r²SCAN predicts that TiIrGa5 (space group P4/mmm) has a theoretical density of 8.649 g/cm³, a nearest-neighbor distance averaged over all atoms of 2.590 Å, a unit-cell edge length a of 4.163 Å, a length of lattice vector c of 6.522 Å and an average of the 14 shortest interatomic distances from the Ti site of 2.901 Å.
PBEsol predicts that Zr4Al5B3 (space group P-6m2) (remark: doubtful: the cell and its end members may not have kept one structure) has a mixing enthalpy with respect to P6/mmm ZrB2 and P6/mmm ZrAl2 of 294.5 meV per atom.